{"formula": "TaBSe", "sg": "#166", "xc": "HSEsol", "DOS near EF (about ±0.2 eV) [states/eV per atom]": 0.157}
{"formula": "Ir3Li", "sg": "#123", "xc": "SCAN", "remark": "doubtful", "DOS near EF (about ±0.2 eV) [states/eV per atom]": 0.637}
{"formula": "InGe", "sg": "Fd-3m", "xc": "PBEsol", "DOS near EF (about ±0.2 eV) [states/eV per atom]": 0.521}
{"formula": "Ru3Al2Si", "sg": "P4/mmm", "case": "on the lattice of Co3Al2Si", "xc": "HSE12", "DOS near EF (about ±0.2 eV) [states/eV per atom]": 0.259}
{"formula": "Ta2Si", "sg": "#164", "case": "-3% biaxial strain parallel to (10-10)", "xc": "r2SCAN", "DOS near EF (about ±0.2 eV) [states/eV per atom]": 0.362, "average electron speed at the Fermi level [10⁵ m/s]": 5.396, "strain energy [meV per atom]": 16.34, "average in-plane normal stress (+ tensile, − compressive) [GPa]": -5.502}
{"formula": "ScAuGe", "sg": "#186", "xc": "LDA", "DOS near EF (about ±0.2 eV) [states/eV per atom]": 0.307}
{"formula": "Hf2Mo", "sg": "#63", "case": "uniaxially strained by +2% along [010]", "xc": "HSE06", "DOS near EF (about ±0.2 eV) [states/eV per atom]": 0.789, "strain energy [meV per atom]": 4.054, "tension-positive uniaxial stress [GPa]": 3.320}
{"formula": "MoAl4", "sg": "#166", "xc": "r2SCAN+SOC", "DOS near EF (about ±0.2 eV) [states/eV per atom]": 0.417}
{"formula": "Rh3PtAl4", "sg": "#47", "case": "at 1.5 GPa", "xc": "WC", "DOS near EF (about ±0.2 eV) [states/eV per atom]": 0.273}
{"formula": "Y3Au2Ga", "sg": "#123", "case": "uniaxially strained by +0.75% along [100]", "xc": "HSE06", "DOS near EF (about ±0.2 eV) [states/eV per atom]": 0.437, "strain energy [meV per atom]": 0.368, "tension-positive uniaxial stress [GPa]": 0.622}
{"formula": "Ru3PtAl4", "sg": "#47", "case": "at the lattice parameters of Ru3NiAl4", "xc": "BLYP", "DOS near EF (about ±0.2 eV) [states/eV per atom]": 0.481}
{"formula": "infinite-layer SrCuO2", "case": "[110], [001] shear strain component = +2.25%", "xc": "PBEsol", "DOS near EF (about ±0.2 eV) [states/eV per atom]": 0.176, "average electron speed at the Fermi level [10⁵ m/s]": 6.816, "strain energy [meV per atom]": 1.105, "shear stress component [GPa]": 1.218}
{"formula": "L12 Ni3Sn", "case": "+3% biaxial strain parallel to (001)", "xc": "OFR2", "DOS near EF (about ±0.2 eV) [states/eV per atom]": 0.643, "average electron speed at the Fermi level [10⁵ m/s]": 1.601, "strain energy [meV per atom]": 16.24, "average in-plane normal stress (+ tensile, − compressive) [GPa]": 6.663}
{"formula": "Ru4CuAl5", "sg": "P4/mmm", "xc": "TPSS", "DOS near EF (about ±0.2 eV) [states/eV per atom]": 0.577}
{"formula": "HfTiAu2", "sg": "#99", "xc": "LDA", "DOS near EF (about ±0.2 eV) [states/eV per atom]": 0.534, "average electron speed at the Fermi level [10⁵ m/s]": 4.323}
{"formula": "BaMgCu", "sg": "#187", "xc": "PBEsol", "DOS near EF (about ±0.2 eV) [states/eV per atom]": 0.653, "average electron speed at the Fermi level [10⁵ m/s]": 5.105, "Hill-averaged shear modulus GH [GPa]": 4.57, "isotropic Young's modulus in the Voigt–Reuss–Hill (VRH) scheme [GPa]": 12.99, "stiffness matrix element C11 [GPa]": 38.32, "stiffness matrix element C12 [GPa]": 36.21}
{"formula": "Sc3AlPb", "sg": "Pm-3m", "xc": "PBEsol", "DOS near EF (about ±0.2 eV) [states/eV per atom]": 0.458, "Hill-averaged shear modulus GH [GPa]": 30.83, "isotropic Young's modulus in the Voigt–Reuss–Hill (VRH) scheme [GPa]": 76.72, "stiffness matrix element C11 [GPa]": 144.9, "stiffness matrix element C12 [GPa]": 2.47, "stiffness matrix element C44 [GPa]": 16.21}
{"formula": "ScPtCu", "sg": "#63", "xc": "HSE03", "DOS near EF (about ±0.2 eV) [states/eV per atom]": 0.499}
{"formula": "CoAg5", "sg": "#123", "xc": "LDA", "DOS near EF (about ±0.2 eV) [states/eV per atom]": 0.818, "electron spin polarization in an energy window around EF [%]": -63.22, "maximum local spin moment [Bohr magnetons]": 1.686}
{"formula": "YPd7", "sg": "#225", "xc": "r2SCAN+D3(BJ)-ATM+SOC", "DOS near EF (about ±0.2 eV) [states/eV per atom]": 0.952}
{"formula": "In4AsP3", "sg": "#221", "case": "under uniaxial strain of +2% in the [110] direction, other dimensions fixed", "xc": "r2SCAN", "DOS near EF (about ±0.2 eV) [states/eV per atom]": 0.572, "strain energy [meV per atom]": 3.478, "tension-positive uniaxial stress [GPa]": 2.513}
{"formula": "HfTe", "sg": "P-6m2", "xc": "LAK", "DOS near EF (about ±0.2 eV) [states/eV per atom]": 0.110}
{"formula": "ZrSn2Te6", "sg": "C2/m", "xc": "rVV10", "DOS near EF (about ±0.2 eV) [states/eV per atom]": 0.647}
{"formula": "Ga2Al2N3P", "sg": "#156", "case": "+1.6% biaxial strain parallel to (0001)", "xc": "HSE12s", "DOS near EF (about ±0.2 eV) [states/eV per atom]": 0.016, "strain energy [meV per atom]": 6.829, "average in-plane normal stress (+ tensile, − compressive) [GPa]": 5.273}